[HSE06 on r2SCAN+rVV10 geometries] unsupported 5-cation-layer ZrO2 (100) slab cleaved from the tetragonal P42/nmc phase, bare slab, Miller indices for a 3.6 × 3.6 × 5.2 Å cell (remark: not checked against measurements; it may have no barrier to the lower form; only metastable): surface formation energy (mean of both faces) = 1.52 J/m2, energy above the bulk monoclinic (P21/c) polymorph = 807.3 meV per cation, absolute value of the vacuum-level discontinuity across the film = 0.00 eV
[r2SCAN on r2SCAN+rVV10 geometries] free-standing Hf0.5Zr0.5O2 slab (parent phase: monoclinic P21/c, orientation: (011), cation layers: 8), alternating planes of hafnium and zirconium, uptake of 3 HCl per 38 Å² cell on each face (remark: not checked against measurements): surface formation energy (mean of both faces, relative to the crystal and free HCl at 0 K) = -0.26 J/m2, E_rel w.r.t. monoclinic P21/c bulk and HCl(g) at 0 K = -74.9 meV per cation, binding energy per adsorbed HCl relative to the pristine film (negative for favorable binding) = -1.503 eV
[LDA on r2SCAN+rVV10 geometries] Pca2_1 HfO2 (110) slab in vacuum (4 cation layers), bulk P ∥ c, clean slab (remark: not checked against measurements; it may have no barrier to the lower form; only metastable): surface formation energy (mean of both faces) = 1.79 J/m2, energy above the bulk monoclinic (P21/c) polymorph = 1070.1 meV per cation, absolute value of the vacuum-level discontinuity across the film = 0.00 eV